Computed values

a-SiO2 slab with 4.1 surface OH per nm², reaction benzaldehyde → C7H6O* (in which the surface's O-Si bond parts), cell footprint 1.45 nm² | ωB97M-V//r2SCAN+rVV10 (remark: r2SCAN+rVV10 missed its lab check on barriers; one patch of a glass that a learned potential made; the slab has a lower form) | energy barrier with respect to the adsorbed state 2.07 eV | energy of the transition state with respect to the separated reactants 0.76 eV